First-principles data

* reaction of adsorbed MoOCl4 with adsorbed Al to give adsorbed MoOCl3 and adsorbed AlCl on Mo(110) pre-covered with 14.3 Al atoms per nm², slab area 1.12 × 10⁻¹⁴ cm² per cell: harmonic transition-state theory on rev-vdW-DF2 (remark: this method missed its lab check on clean surfaces' barriers; it may split as it lands; only an estimate, as no saddle converged; may be too fast, as any rise to the separated fragments isn't counted) log10(kf/s⁻¹) at 200 °C, per site at unit coverages 6.1, log10(kf/s⁻¹) at 300 °C, per site at unit coverages 7.4, log10(kf/s⁻¹) at 400 °C, per site at unit coverages 8.3
* adsorbate-free β-phase Ga2O3(010), ordered monolayer of the sulfonic acid C12H26O3S (R-SO3H → RSO3* + H*, R = dodecyl, H* on a surface anion): optB88-vdW on rev-vdW-DF2 geometries (remark: this kind of calculation missed its lab check) grafting density giving the lowest per-molecule energy (of 1.46, 2.91 and 4.37) 1.46 molecules/nm²
* PH3 adsorbed on hydroxylated α-Al2O3(0001), with 5.1 terminal OH and 5.1 bridging OH per nm², adsorbed without dissociation, 0.73/nm²: ωB97M-V//r²SCAN+rVV10 (remark: not checked against measurements) energy of adsorption, negative when adsorption is favorable -0.38 eV
* first intermediate on the OH⁻ route, with N(CH3)4⁺, for aqueous cleavage of the Si–Ge bond of SiH(OH)2–GeH3 (cluster model of SiGe), 3 further explicit waters, etchant at 1 mol/L, its parts already together, associative path; at this point: adduct: ωB97M-V/SMD//B3LYP-D4 Si(central)–Ge(leaving) Wiberg index 0.62, intrinsic atomic orbital (IAO) charge on the Si center 1.42 e, IAO charge q(Ge) of the leaving atom -0.10 e
* AlN(0001) with 3 F per 4 outermost Al atoms, after adsorbing 6.0 HF per nm², periodic surface cell, 1.00 nm² in area: r²SCAN+rVV10 (remark: a rebuilt layer, which a real surface needn't reach; the polar slab has an unscreened field) mean Bader charge on the unmodified surface, lifted Al bonded to 2 added F 2.53 e, mean Bader charge after the modification, lifted surface Al bonded to 2 F of the added atoms 2.62 e, mean length of the intact back bonds to F, N before the modification (lifted surface Al bonded to 2 F of the added atoms) 1.873 Å, mean length of the intact back bonds to F, N after the modification (lifted surface Al bonded to 2 F of the added atoms) 1.883 Å
* Langmuir–Hinshelwood step AlCl(a) + H(a) → Al(a) + HCl(a) on the Al-terminated (10-11) face of Ni2Al3: RPBE//rev-vdW-DF2 (remark: probably too high; only an estimate, as no saddle converged) energy barrier measured from the isolated adsorbed reactants 2.28 eV
* Mg on Hf's site near the interface of monoclinic HfO2(001) on amorphous SiO2, site bonded to 7 O atoms, 1.2 Å on the monoclinic HfO2 side of interface 2: hybrid DFT (HSE06) (remark: one site in one model; a metastable level; involves a charge at which the stack's own anions bond to each other; this method missed its lab check) thermodynamic transition level ε(+2/+1) referenced to the valence band maximum of monoclinic HfO2 1.61 eV, depth of the (+2/+1) transition level below the m-HfO2 conduction-band edge 4.07 eV, +2/+1 CTL referenced to the VBM of amorphous SiO2 2.22 eV, E_CBM(a-SiO2) − ε(+2/+1) 5.25 eV, thermodynamic transition level ε(+1/0) referenced to the valence band maximum of monoclinic HfO2 1.12 eV, depth of the (+1/0) transition level below the m-HfO2 conduction-band edge 4.56 eV
* one F atom replacing one O atom in a-InGaZnO4 at a reduced density of 4.75 g/cm³, fourfold-coordinated O site, originally 1.88 Å from Ga, 2.01 Å from Zn, 2.26 and 2.45 Å from two In: HISS (remark: a learned potential made the glass; not checked against measurements; one site in one model; one of its charges may have a lower form; includes a lasting rearrangement of the glass) E_CBM - E(+/-) 0.01 eV
* reactant-side complex on the gas-phase abstraction pathway from Ta(CH3O)5 + O to Ta(CH3O)4(HCHO) + OH, triplet electronic state: ωB97X-D3(BJ) entropy difference ΔS vs. free reactants (298 K, 1 bar) -111.2 J/(mol K), r_Ta–O (extra reactant–reactant bond) 2.07 Å, Mayer bond order of the additional Ta–O bond between the two reactants 0.71, d(O–O) of the additional bond between the reactants 2.17 Å, bond order from Mayer analysis of the extra O···O contact between the two reacting species 0.32, q_Hirshfeld (first reactant fragment) 0.14 e
* surface reaction CH2(a) → CH(a) + H(a) on the Si termination of TaSi2(10-12) in the presence of 15.7 preadsorbed Si atoms per nm², slab area 1.53 × 10⁻¹⁴ cm² per cell: harmonic transition-state theory on RPBE//rev-vdW-DF2 (remark: the surface itself rearranges; the layer rearranges into a higher form than its reference, and a lower one may exist; an adsorbed state may be short-lived; the layer has a lower arrangement that the search missed; the barrier may be too high, as the path starts above the reactants' lowest state; the layer is metastable; only an estimate, as no saddle converged) log10(k_rev/s⁻¹) at 300 °C, per site at unit coverages 1.1
* ScF3(100) (6-fold coordinated site), reaction Sc* + pyridine(g) → Sc(py)* (py = pyridine) at a top Sc atom (originally bonded to 6 F), periodic surface cell, 1.62 nm² in area: r²SCAN+rVV10 (remark: not checked against measurements; a state may be metastable) ΔE_rxn for the ligand-uptake step -1.46 eV
* perovskite SrZrO3 with 2 Y for Sr and 1 Sr vacancy in 8 formula units, lowest arrangement found, stress-free, space group Pm: r²SCAN+rVV10 (remark: not checked against measurements) maximum oxygen offset with respect to its site in the ideal structure 0.70 Å
* IrSi (space group Pnma), Br migration by the interstitial mechanism, at rest Br takes a site of Si and pushes that atom out: r²SCAN+rVV10 on rescaled r²SCAN geometries (remark: not checked against measurements; the lowest interstitial has a host atom off its site, which may take a high barrier to reach; the small cell strains the interstitial, raising its energy; the small cell strains the saddle, raising its energy) activation energy for migration along [010] neglecting zero-point energy 1.54 eV, energy barrier for [010] diffusion with zero-point vibrational energy from r2SCAN 1.53 eV
* bare Nb(110), ordered monolayer of the amine C12H27N (R-NH2 → RNH2*, R = dodecyl), 3.72 molecules per nm², 2 per cell: BEEF-vdW on rev-vdW-DF2 geometries (remark: this kind of calculation missed its lab check; such changes were mostly too negative) Φ_coated − Φ_uncoated -2.31 eV
* a-In–Ga–Zn–O with cation ratio In:Ga:Zn = 3:1:1, O atom (neighbours Ga at 1.87 Å (which has 4 O), In at 2.18 Å (5 O), In at 2.26 Å (3 O), In at 2.34 Å (6 O); 2.45 Å from the defect) at an O vacancy (charge 0; the missing O was bonded to 2 In and 1 Ga; nearest metals In at 1.4 Å, Ga at 1.8 Å, In at 2.9 Å, In at 3.3 Å and Zn at 3.5 Å): DFT (r2SCAN) (remark: not checked against measurements; a learned potential made the glass; includes a lasting rearrangement of the glass; with the core hole its sign may differ) O 1s BE shift (initial state only) vs. mean O BE of the defect-free film 0.75 eV, O 1s binding energy shift without final-state effects, relative to the same atom in the absence of the defect 0.90 eV
* the reaction Al(CH3CH(CH2)CH3)(acac)* → Al(acac)* + CH3CH(CH2)CH3* on Al/Cu-terminated η2-CuAl(001) (axes b < c < a), acac: acetylacetonate: optB88-vdW//rev-vdW-DF2 (remark: the same calculation in rev-vdW-DF2 missed its lab check; the barrier may be too low, as DFT didn't follow the whole path; a much lower path may exist) Ea from the adsorbed reactant 1.87 eV
* clean (111) surface of platinum, N atom (in C5H16NSi2; bonded to H and 2 Si, and to Pt of the surface) of reacted SiMe3(NHSiMe3) (split into C5H16NSi2 (on Pt) and CH3 (on Pt)), θ = 0.94 nm⁻²: RPBE ΔSCF on r²SCAN+rVV10 geometries (remark: its lab check passed, but had no case like this; other products may be lower) BE(N 1s) relative to the Fermi edge with single-line experimental calibration 397.89 eV
* diamond cubic Si (space group Fd-3m), interstitial N next to interstitial O, net spin 0 μB at charge +1 and 1 μB at charge 0: r²SCAN + one-dimensional multiphonon theory with HSE06 coupling (remark: one charge is never the lowest (negative U); one vibration describes it poorly; from an extrapolated curve; other routes probably dominate; such values missed their lab check badly, and real capture can be far faster) direct non-radiative multiphonon capture cross-section for electrons at room temperature, defect initially in charge state +1 1.7e-16 cm²
* wurtzite ZnO (space group P63mc), Re on Zn's site, charge +3, spin 1, about C3v symmetry, nucleus: O with 4 Zn at 1.90 to 2.00 Å, 4.36 Å from the atom with the most spin, mean of 6 alike: hybrid DFT (HSE06) smallest-magnitude principal value of the ¹⁷O hyperfine tensor -0.69 MHz, intermediate-magnitude principal value of the ¹⁷O hyperfine tensor -0.74 MHz, largest-magnitude principal value of the ¹⁷O hyperfine tensor -1.78 MHz, core-polarization contribution to the ¹⁷O isotropic hyperfine coupling constant 0.19 MHz
* gaseous ScH(NHMe)2, name: hydridobis(methylamido)scandium: binary-encounter-Bethe (BEB) theory on G0W0 levels//ωB97X-D3(BJ) (remark: not checked against measurements) electron-impact ionisation rate coefficient for Maxwellian electrons at kT = 2 eV 7.5e-16 m³/s, electron-impact ionisation rate coefficient for Maxwellian electrons at kT = 3 eV 5e-15 m³/s, electron-impact ionisation rate coefficient for Maxwellian electrons at kT = 5 eV 2.8e-14 m³/s, electron-impact ionisation rate coefficient for Maxwellian electrons at kT = 10 eV 1.3e-13 m³/s
* Au (space group Fm-3m, cubic), self-supporting film (orientation (111), thickness 1.19 nm), slab of 5 atomic layers, ordered F adlayer (6.8 atoms/nm²) on the top surface: RPBE on rescaled r²SCAN geometries N(EF) per atom of the conductor 0.321 states/(eV atom)
* Cu substituting for Mo at the coincidence interface of tetragonal MoSi2(110) with Si-terminated 3C-SiC(111), one solute atom per 0.71 nm², matched at 4:9 surface cells, rotated by 0.1°, SiC strained by -2% and -2.3%: RPBE (remark: not checked against measurements; an idealized interface, with no sites tried inside the SiC) E_seg at the most stable segregation site, relative to a substitutional site in bulk MoSi2 (negative if bound) -1.88 eV
* amorphous In-Ga-Zn oxide (In:Ga:Zn = 10:1:1), H atom (neighbours In at 1.87 Å (which has 5 O), In at 2.20 Å (5 O); nearest O at 2.52 and 2.65 Å) at interstitial H (charge -1; as H on metal; nearest metals In at 1.9 Å, In at 2.2 Å, Ga at 2.9 Å, Zn at 2.9 Å and In at 3.1 Å): LAK on r²SCAN geometries (remark: such values missed their lab check, which had only other elements; a learned potential made the glass; usually not the lowest form at this charge) C_Q(²H) 0.031 MHz, EFG tensor asymmetry 0.81
* fluorinated monoclinic HfO2(-111) surface at a F coverage of 18.3 nm⁻², reaction Hf(OH)* + F* + H2O(g) → Hf(OH)2* + HF(g) at a top Hf atom (originally bonded to 6 F; already out on the surface, 6.3 Å from its lattice site), 1.31 nm² supercell with the surface rebuilt: rev-vdW-DF2//r²SCAN+rVV10 (remark: not checked against measurements; the surface has many rebuilt forms, and lower ones may exist; the surface is metastable, as it has a lower form) ΔE_rxn for the ligand-uptake step 0.16 eV